SiSe3 in P2_1, No. 4 | r2SCAN+rVV10 | mass density 3.71 g/cc | formation energy with respect to competing phases 37 meV atom⁻¹ | cohesive energy 3.57 eV atom⁻¹
Mn7Ir4Ga in I-4m2, No. 119 | DFT (r2SCAN) | volume per atom 13.9 A^3/atom
Ba3Sb2 in Pnma, No. 62 | r2SCAN+rVV10 | shear modulus of elasticity 14 GPa | Young modulus 36 GPa
Co3Pd5 in P4/nmm | DFT (r2SCAN) | shear modulus of elasticity 68 GPa | Young modulus 182 GPa
CdZn2S3 (33-1) surface in Cc, No. 9 | DFT (r2SCAN) | surface energy σ 0.51 J/m^2
RbSrLuTeO6 in F-43m, No. 216 | DFT (r2SCAN) | volume per atom 13.9 A^3/atom
GaMoSbSe5 in P1, No. 1 | r2SCAN+rVV10 | formation energy -0.53 eV atom⁻¹
Si3B10C (001) surface in Cm, No. 8 | DFT (r2SCAN) (remark: may be polar) | surface energy σ 2.22 J/m^2